Calculated properties

r²SCAN+rVV10 with HSE06 band edges gives a N_Se center in HgZnSe2 (space group Pna2_1, No. 33) (site 4a at 0.07 0.61 0.65, in the growth that favours it most) a formation energy with Fermi level in mid gap of 3.41 eV. r²SCAN with HSE06 band edges predicts that a F_S center in SrCuSF (space group P4/nmm, No. 129) has a zero phonon line (hole capture at charge 0) of 1.61 eV, a relaxation energy (hole capture at charge 0) of 0.98 eV, a mean phonon energy (hole capture at charge 0) of 17 meV, a lower bound on the Huang Rhys factor (hole capture at charge 0) of 59.5, a classical barrier to nonradiative capture (hole capture at charge 0) of 0.10 eV and an emission peak if radiative (hole capture at charge 0) of 0.63 eV. r²SCAN with HSE06 band edges gives S vacancy in LaCuS2 (space group P21/c) (site 4e at 0.42 0.12 0.72) (remark: further charges may be stable) a zero phonon line (hole capture at charge 0) of 1.11 eV, a relaxation energy (hole capture at charge 0) of 0.54 eV, an emission peak if radiative (hole capture at charge 0) of 0.56 eV and an emission width at 300 K (hole capture at charge 0) of 0.40 eV. DFT-r2SCAN gives a single ruthenium impurity atom in hexagonal close-packed Ti (remark: it replaces Ti) a heat of solution from its element of -0.26 eV, a heat of solution at saturation of 1.48 eV, a change of volume of -6.2 Å³ per solute atom and a strongest binding with a neighbouring vacancy of 0.52 eV. r²SCAN+rVV10 predicts that AsTe(111) (space group Fm-3m, No. 225) (terminated by a half layer of As, with Te beneath) has a tensile surface stress averaged over directions of 0.8 N/m. DFT-r2SCAN gives A15 V3Ir(100) (space group Pm-3n, No. 223) (terminated by a half layer of V, with V2Ir beneath) a tensile surface stress averaged over directions of 3.1 N/m. DFT-r2SCAN gives a neutral Al vacancy in FeCoAl12 (space group Amm2) (site 4c at 0.35 0 0.39, Al-rich) a unrelaxed formation energy of 0.56 eV and a change of net moment of 0.0 μB. DFT-r2SCAN predicts that the (101) surface of Ni3Pt (space group I4/mmm) (ending in Ni over Ni and Pt and, on the other side, ending in Ni over Pt) has a mean surface energy of 2.34 J/m² and a mean tensile surface stress averaged over directions of 1.1 N/m. r²SCAN+rVV10 predicts that NaCl·H2O (space group Pmma) has a theoretical least direct gap of 5.76 eV. DFT-r2SCAN gives ReO3-type AlF3(110) (terminated by a half layer of F, with AlF beneath) a surface energy of 1.09 J/m2. r²SCAN+rVV10 with HSE06 band edges predicts that a S_Ge center in GeSeS (space group P2_1/c, No. 14) (remark: further charges may be stable) has a zero phonon line (electron capture at charge +1) of 1.86 eV, a relaxation energy (electron capture at charge +1) of 0.92 eV, an emission peak if radiative (electron capture at charge +1) of 0.93 eV and an emission width at 300 K (electron capture at charge +1) of 0.52 eV. DFT-r2SCAN predicts that a random solid solution of LaGdO3 (space group P-3m1, No. 164) has a mean nearest neighbour distances (La–O) of 2.51 Å and a mean nearest neighbour distances (Gd–O) of 2.44 Å.